Task: estimate the r2SCAN meta-GGA result for GeSb (No. 225) (+2% (001) biaxial strain).
Answer: mean Fermi velocity 14.35 10⁵ m/s, energy relative to the unstrained cell 10.41 meV/atom and mean in-plane stress, positive in tension 3.165 GPa

Q: What does r2SCAN meta-GGA give for the Ta-Cu-Al compound Ta2CuAl (No. 47) (remark: doubtful)?
A: The mean Fermi velocity is 4.076 10⁵ m/s.

Task: estimate the DFT (PBE) result for L12 Pt3Zn.
Answer: mean Fermi velocity 4.541 10⁵ m/s

Task: estimate the DFT (PBEsol) result for B2 AlSb (remark: doubtful).
Answer: mean Fermi velocity 13.24 10⁵ m/s

Q: What does DFT-LDA give for B1 CdSe?
A: The mean Fermi velocity is 4.565 10⁵ m/s, the shear modulus (Hill average) is 36.21 GPa, the Young's modulus (Hill average) is 95.51 GPa and the energy relative to the P3221 structure is 2.14 meV/atom.
In experiments on CdSe (P63mc), the shear modulus is 15.3 GPa and the Young's modulus is 50 GPa.

Q: What does DFT-LDA give for In2NAs (No. 160) (remark: doubtful)?
A: The mean Fermi velocity is 3.600 10⁵ m/s.

Task: estimate the rev-vdW-DF2 result for CoAgAl (I4mm) (-0.8% uniaxial strain along [001]).
Answer: mean Fermi velocity 4.552 10⁵ m/s, energy relative to the unstrained cell 0.190 meV/atom and uniaxial stress, positive in tension -0.587 GPa

Q: What does DFT (PBEsol) give for V2CSi (No. 166) (biaxially strained by +2.25% in the (0001) plane, cell otherwise fixed)?
A: The mean Fermi velocity is 2.917 10⁵ m/s, the energy relative to the unstrained cell is 13.47 meV/atom and the mean in-plane stress, positive in tension is 8.478 GPa.

Task: estimate the DFT (PBE) result for the Ga-Ir compound Ga2Ir (No. 123) (remark: doubtful).
Answer: mean Fermi velocity 6.666 10⁵ m/s

Task: estimate the vdW-DF-cx result for the zirconium nitride ZrN (No. 194) (remark: doubtful).
Answer: mean Fermi velocity 4.701 10⁵ m/s

Q: What does revPBE+D3(BJ) give for L12 AuAg3 (Pm-3m) (remark: doubtful)?
A: The mean Fermi velocity is 10.81 10⁵ m/s.

Task: estimate the DFT (PBEsol) result for the Co-Ag-Zn compound CoAgZn2 (No. 123) (+1% (001) biaxial strain).
Answer: mean Fermi velocity 5.079 10⁵ m/s

Task: estimate the DFT-LDA result for fcc Ag.
Answer: mean Fermi velocity 14.37 10⁵ m/s, shear modulus (Hill average) 38.23 GPa, Young's modulus (Hill average) 105.1 GPa, elastic constant C11 166.3 GPa, elastic constant C12 125.8 GPa and elastic constant C44 58.43 GPa
In experiments on Ag (Fm-3m), the shear modulus is 29 GPa (fcc), the Young's modulus is 83 GPa (bulk reference value), the C11 is 124 GPa (A1, single crystal, 298 K, adiabatic), the C12 is 93.4 GPa (A1, single crystal, 298 K, adiabatic) and the C44 is 43.7 GPa (single crystal, 293 K, isothermal).

Q: What does rev-vdW-DF2 give for CsCl-type PbSe?
A: The mean Fermi velocity is 4.673 10⁵ m/s and the energy relative to the rocksalt structure is 209.0 meV/atom.

Q: What does PW91 give for alpha-MnTe (No. 194) (uniaxial [0001] strain of -4.5%, laterally clamped)?
A: The mean Fermi velocity is 2.714 10⁵ m/s and the largest spin moment on one atom is 4.149 μB.
In experiments on unstrained MnTe (NiAs type, P63/mmc), the ordered moment is 5 μB (for Mn).

Task: estimate the DFT (PBEsol) result for the sodium arsenide NaAs (No. 123) (remark: doubtful).
Answer: mean Fermi velocity 10.15 10⁵ m/s